{"compound": "LuPd2Si", "space_group": "Pnma, orthorhombic", "method": "r²SCAN", "average atomic basin volume of lutetium from Bader analysis [Å³]": 14.2, "average atomic basin volume of palladium from Bader analysis [Å³]": 19.6, "average atomic basin volume of silicon from Bader analysis [Å³]": 14.1}
{"compound": "Rh2SnSb", "space_group": "P21/m", "method": "r²SCAN", "real part of the dielectric function at 633 nm": 5.0, "imaginary part of the dielectric function at 633 nm": 23}
{"compound": "CoAl2", "space_group": "P4/mmm, tetragonal", "method": "r²SCAN", "absorption cross section per particle volume (C_abs/V) for a small sphere immersed in water, 400 to 700 nm [μm²/μm³]": 17, "absorption cross section per particle volume (C_abs/V) for a small sphere immersed in water, 700 to 1350 nm [μm²/μm³]": 12}
{"compound": "Sr2LaAl9", "space_group": "R-3m, rhombohedral", "method": "r²SCAN", "plasma energy [eV]": 3.67, "root mean square (RMS) electron velocity on the Fermi surface [×10⁵ m/s]": 5.01, "interconnect figure of merit ρλ [×10⁻¹⁶ Ω m²]": 20.3, "minimum plasma energy ħω_p [eV]": 3.27, "highest plasma frequency ωp in any direction [eV]": 3.85, "resistivity–mean free path product along the best axis [×10⁻¹⁶ Ω m²]": 18.9}
{"compound": "Hf4Zn3In", "space_group": "Pmmm, orthorhombic", "method": "r²SCAN", "formation energy per atom [eV/atom]": -0.19}
{"compound": "Y5Ir2Ge", "space_group": "I4/mcm, tetragonal", "method": "r²SCAN", "volume [Å^3/atom]": 24.2}
{"compound": "TlPbSbBr6", "space_group": "P-31c", "method": "HSE06", "calculated direct band gap [eV]": 2.71, "calculated Eg (with SOC) [eV]": 2.44, "calculated direct band gap with SOC [eV]": 2.44}
{"compound": "K4GeSiSe6", "space_group": "P1", "method": "HSE06", "calculated energy band gap [eV]": 2.77}
{"compound": "SrCa2F6", "space_group": "I4/mmm", "method": "r²SCAN", "electron density-of-states effective mass [mₑ]": 0.60, "CB effective density of states at 300 K [cm^-3]": 1.2e+19, "energy separation between the two lowest conduction bands [eV]": 1.10, "hole mass [mₑ]": 2.8, "hole density-of-states effective mass [mₑ]": 7.7, "hole effective density of states (Nv) at 300 K [cm^-3]": 5.3e+20}
{"compound": "MnTi3O8", "space_group": "P6_3mc, hexagonal", "method": "HSE06", "calculated direct band gap [eV]": 3.57}
{"compound": "TiMnNi2Ir2Al2", "space_group": "P-4m2, tetragonal", "method": "r²SCAN", "interband contribution to ε2 at 3 eV": 15, "interband contribution to ε2 at 5 eV": 9.3}
{"compound": "Ni5GeSb", "space_group": "P4/mmm, tetragonal", "method": "r²SCAN", "interband contribution to ε2 at 3 eV": 9.5, "interband contribution to ε2 at 5 eV": 8.3}